{"compound": "intermediate in the aqueous cleavage of the Si-C bond of Si(OH)2F-CH3 (a cluster model of a low-k organosilicate) by F⁻ with NH4⁺", "system": "3 further explicit waters, etchant at 1 mol/L, its parts already together, associative path; at this point: adduct", "method": "ωB97M-V/SMD//B3LYP-D4", "Si-C Wiberg bond order (bond to the leaving group)": 0.77, "intrinsic atomic orbital (IAO) charge on the Si center [e]": 1.86, "leaving-carbon IAO charge [e]": -0.93}
{"compound": "second transition state in the aqueous cleavage of the Si-C bond of Si(OH)3-CH2F (a cluster model of a low-k film, as made or after a plasma) by water", "system": "3 further explicit waters, in pure water, associative path; at this point: Si-C breaks and 2 H transfers", "method": "ωB97M-V/SMD//B3LYP-D4", "Si-C Wiberg bond order (bond to the leaving group)": 0.18, "intrinsic atomic orbital (IAO) charge on the Si center [e]": 1.89, "leaving-carbon IAO charge [e]": -0.52}
{"compound": "the transition state in the aqueous cleavage of the Si-C bond of Si(OH)2-CH2 in the ring Si(OH)2CH2(SiH2CH2) (a cluster model of SiC or SiCO) by acid hydrolysis with H3O⁺", "system": "3 further explicit waters, etchant at 1 mol/L, direct path with no adduct; at this point: Si-O forms, Si-C breaks and H transfer", "method": "ωB97M-V/SMD//B3LYP-D4", "Si-C Wiberg bond order (bond to the leaving group)": 0.48, "intrinsic atomic orbital (IAO) charge on the Si center [e]": 1.77, "leaving-carbon IAO charge [e]": -1.13}
{"compound": "third transition state in the aqueous cleavage of the Si-C bond of SiF3-CH2F (a cluster model of a low-k film, as made or after a plasma) by acid hydrolysis with H3O⁺", "system": "3 further explicit waters, etchant at 1 mol/L, associative path; at this point: Si-O forms, Si-C breaks and H transfer", "method": "ωB97M-V/SMD//B3LYP-D4", "Si-C Wiberg bond order (bond to the leaving group)": 0.39, "intrinsic atomic orbital (IAO) charge on the Si center [e]": 2.00, "leaving-carbon IAO charge [e]": -0.33}
{"compound": "the first transition state in the aqueous cleavage of the Si-C bond of Si(OH)3-CH2Si(OH)3 (a cluster model of SiC or SiCO) by F⁻", "system": "3 further explicit waters, etchant at 1 mol/L, associative path; at this point: Si-F forms", "method": "ωB97M-V/SMD//B3LYP-D4", "Si-C Wiberg bond order (bond to the leaving group)": 0.75, "intrinsic atomic orbital (IAO) charge on the Si center [e]": 1.81, "leaving-carbon IAO charge [e]": -1.19, "Wiberg bond index (WBI) for the incipient Si–F bond": 0.24}
{"compound": "second transition state in the aqueous cleavage of the Si-C bond of Si(OH)2F-CH2SiH3 (a cluster model of SiC or SiCO) by OH⁻ with N(CH3)4⁺", "system": "3 further explicit waters, etchant at 1 mol/L, its parts already together, associative path; at this point: Si-C breaks and H transfer", "method": "ωB97M-V/SMD//B3LYP-D4", "Si-C Wiberg bond order (bond to the leaving group)": 0.14, "intrinsic atomic orbital (IAO) charge on the Si center [e]": 1.96, "leaving-carbon IAO charge [e]": -1.22}
{"compound": "aqueous TS2 of Si-C bond dissociation in Si(OH)F₂-CH₃ (low-k organosilicate cluster) by H₃PO₄", "system": "3 further explicit waters, etchant at 1 mol/L, associative path; at this point: Si-C breaks and 2 H transfers", "method": "ωB97M-V/SMD//B3LYP-D4", "Si-C Wiberg bond order (bond to the leaving group)": 0.47, "intrinsic atomic orbital (IAO) charge on the Si center [e]": 1.93, "leaving-carbon IAO charge [e]": -0.88}